First-principles data

Task: estimate the r2SCAN+rVV10 result for HgIn$_{2}$Se$_{3}$S (P1, No. 1).
Answer: electric field gradient V$_{zz}$ at Hg 2.30 ×10²¹ V/m², mercury electric field gradient (EFG) asymmetry parameter 0.36, Hg quadrupolar coupling magnitude 21.6 MHz and highest Hg NQR frequency 11.0 MHz

Task: estimate the hybrid DFT (HSE06) result for the O vacancy paired with H in an interstitial position in rhombohedral LaAlO$_{3}$.
Answer: net magnetic moment of the defect with charge +3 0 μB

Q: What does DFT (r2SCAN) give for NbP$_{2}$O$_{7}$ (P2$_{1}$, No. 4)?
A: The root-mean-square displacement of Nb along one axis at 298 K is 0.072 Å, the root-mean-square displacement of P along one axis at 298 K is 0.081 Å and the root-mean-square displacement of O along one axis at 298 K is 0.108 Å.

Task: estimate the r2SCAN with spin–orbit coupling result for TaCrIr$_{2}$ (I4/mmm, No. 139).
Answer: orbital contribution to the Cr magnetic moment with spins oriented along [0 1 0.26] 0.042 μB and orbital contribution to the Ir magnetic moment with spins oriented along [0 1 0.26] -0.013 μB

Q: What does r2SCAN+rVV10 give for C$_{18}$H$_{18}$N$_{2}$ (P$\bar{1}$, No. 2)?
A: The mean net atomic charge of C from Bader analysis is 0.09 e and the mean net atomic charge of H from Bader analysis is 0.05 e.

Q: What does r2SCAN with HSE06 band edges give for a Mg-on-Ca antisite defect in Ca$_{4}$MgSi$_{2}$N$_{6}$ (Fddd, No. 70) (16g (0.12, 0.12, 0.29), in the defect's most favourable growth limit)?
A: The energy of defect formation with the Fermi level at the gap centre is 0.66 eV.

Task: estimate the HSE06 with spin–orbit coupling result for hole-type charge carriers in Yb$_{3}$PbO (Pm$\bar{3}$m, No. 221).
Answer: thermopower S with 1e+18 carriers/cm³ at 600 K -19 uV/K, thermopower S with 1e+19 carriers/cm³ at 600 K 52 uV/K, thermopower S with 1e+20 carriers/cm³ at 600 K 126 uV/K and thermopower S with 1e+21 carriers/cm³ at 600 K 22 uV/K

Q: What does r2SCAN+U give for CoV$_{3}$O$_{8}$ (P1, No. 1)?
A: The net magnetization is 0.08 μB/atom.